Computed values

| Crystal | Case | Functional | Remark | Result |
|---|---|---|---|---|
| Ir(211) surface step H2O(a) → OH(a) + H(a) (1.6 MeCp/nm² preadsorbed) | periodic surface cell of 1.82 square nanometres | optB88-vdW//rev-vdW-DF2 | the same calculation in rev-vdW-DF2 missed its lab check on clean surfaces' barriers; any barrier to entering the layer is left out | ETS − E(gas-phase reactant) -0.06 eV |
| hydroxylated (110) face of rutile SnO2 with 4.7 terminal OH and 4.7 bridging OH per nm² | reaction O-H* + WF6 → O-WF5* + HF (first ligand exchange), 1.29 nm² simulation cell | transition-state theory on ωB97M-V//r2SCAN+rVV10 | r2SCAN+rVV10 missed its lab check on barriers; sensitive to the slab's thickness; the products lie above the transition state | log10 r (r in s⁻¹ per free site), from the gas phase at 1 Torr and 400 °C 3.9; base-10 logarithm of the rate constant (s⁻¹) at 100 °C, with an intermediate as the initial state 2.4; base-10 logarithm of the rate constant (s⁻¹) at 200 °C, with an intermediate as the initial state 4.7; base-10 logarithm of the rate constant (s⁻¹) at 300 °C, with an intermediate as the initial state 6.3; base-10 logarithm of the rate constant (s⁻¹) at 400 °C, with an intermediate as the initial state 7.4 |